Computed values

Compound, System, Functional, Result
"NH/Co(0001), clean surface", associative (non-dissociative) adsorption at 1.19 nm⁻², vdW-DF2, shortest bond from adsorbate N to surface Co 1.91 Å
N2 adsorbed on the Al/Co-terminated CoAl(110) surface, -, rev-vdW-DF2, shortest bond from adsorbate N to surface Co 1.79 Å; N-N bond length within the adsorbate 1.12 Å